Simulation summary

r²SCAN+rVV10 run on Ca2MgSn3Te6 (C2/m, No. 12) finished: mean on site force constant (Ca) = 64 N/m, mean on site force constant (Mg) = 32 N/m, mean on site force constant (Sn) = 45 N/m, mean on site force constant (Te) = 61 N/m
r²SCAN+rVV10 run on NaAcPo2 (R-3m, No. 166) finished: mean on site force constant (Na) = 19 N/m, mean on site force constant (Ac) = 87 N/m, mean on site force constant (Po) = 59 N/m
r²SCAN run on CsK2Yb(PO4)2 (P-3m1, No. 164) finished: mean on site force constant (Cs) = 40 N/m, mean on site force constant (K) = 41 N/m, mean on site force constant (Yb) = 264 N/m, mean on site force constant (P) = 998 N/m, mean on site force constant (O) = 315 N/m
r²SCAN run on monoclinic CaSi2O5 finished: mean on site force constant (Ca) = 170 N/m, mean on site force constant (Si) = 595 N/m, mean on site force constant (O) = 334 N/m
r²SCAN+rVV10 run on ZnPt3O8 (R-3m, No. 166) finished: mean on site force constant (Zn) = 140 N/m, mean on site force constant (Pt) = 669 N/m, mean on site force constant (O) = 237 N/m
r²SCAN+U run on MnTe6O13 (R-3, No. 148) finished: mean on site force constant (Mn) = 131 N/m, mean on site force constant (Te) = 394 N/m, mean on site force constant (O) = 193 N/m
r²SCAN run on FeSi-type RhSn finished: mean on site force constant (Rh) = 124 N/m, mean on site force constant (Sn) = 159 N/m
r²SCAN run on Ag2CuF6 (P21/c, No. 14) finished: mean on site force constant (Ag) = 183 N/m, mean on site force constant (Cu) = 260 N/m, mean on site force constant (F) = 92 N/m
r²SCAN run on Y4Zr3O12 (P-1, No. 2) finished: mean on site force constant (Y) = 242 N/m, mean on site force constant (Zr) = 347 N/m, mean on site force constant (O) = 188 N/m
r²SCAN run on RuGa2 (Fddd, No. 70) finished: mean on site force constant (Ru) = 211 N/m, mean on site force constant (Ga) = 148 N/m
r²SCAN+rVV10 run on HI (C2/c, No. 15) finished: mean on site force constant (H) = 85 N/m, mean on site force constant (I) = 104 N/m
r²SCAN run on RbAg3S2 (C2/m, No. 12) finished: mean on site force constant (Rb) = 26 N/m, mean on site force constant (Ag) = 52 N/m, mean on site force constant (S) = 83 N/m
r²SCAN run on Rb2Tl2PdO6 (C2/m, No. 12) finished: mean on site force constant (Rb) = 50 N/m, mean on site force constant (Tl) = 199 N/m, mean on site force constant (Pd) = 569 N/m, mean on site force constant (O) = 153 N/m
r²SCAN run on AlB2-type ZrB2 finished: mean on site force constant (Zr) = 319 N/m, mean on site force constant (B) = 245 N/m
r²SCAN run on TlCu2O2 (Imma, No. 74) finished: mean on site force constant (Tl) = 52 N/m, mean on site force constant (Cu) = 197 N/m, mean on site force constant (O) = 190 N/m
r²SCAN run on Nb4V2Si5 (Ibam, No. 72) finished: mean on site force constant (Nb) = 218 N/m, mean on site force constant (V) = 217 N/m, mean on site force constant (Si) = 190 N/m
r²SCAN run on YCu2Si2 (I4/mmm, No. 139) finished: mean on site force constant (Y) = 122 N/m, mean on site force constant (Cu) = 105 N/m, mean on site force constant (Si) = 177 N/m
r²SCAN run on BaAg2SiSeS3 (P1, No. 1) finished: mean on site force constant (Ag) = 49 N/m, mean on site force constant (Ba) = 57 N/m, mean on site force constant (Si) = 281 N/m, mean on site force constant (Se) = 124 N/m, mean on site force constant (S) = 132 N/m
r²SCAN run on alpha-MnAs finished: mean on site force constant (Mn) = 107 N/m, mean on site force constant (As) = 111 N/m
r²SCAN run on CaAuIn2 (Cmcm, No. 63) finished: mean on site force constant (Ca) = 55 N/m, mean on site force constant (Au) = 83 N/m, mean on site force constant (In) = 84 N/m
r²SCAN+rVV10 run on Tl2B2Se7 (C2/c, No. 15) finished: mean on site force constant (Tl) = 24 N/m, mean on site force constant (B) = 220 N/m, mean on site force constant (Se) = 146 N/m
r²SCAN+rVV10 run on Ba3AlP3 (Cmce, No. 64) finished: mean on site force constant (Ba) = 62 N/m, mean on site force constant (Al) = 152 N/m, mean on site force constant (P) = 92 N/m
r²SCAN+U run on MgTi2O4 (I41/a, No. 88) finished: mean on site force constant (Mg) = 180 N/m, mean on site force constant (Ti) = 284 N/m, mean on site force constant (O) = 200 N/m
r²SCAN run on CuInHfS4 (Imma, No. 74) finished: mean on site force constant (Cu) = 55 N/m, mean on site force constant (In) = 123 N/m, mean on site force constant (Hf) = 154 N/m, mean on site force constant (S) = 131 N/m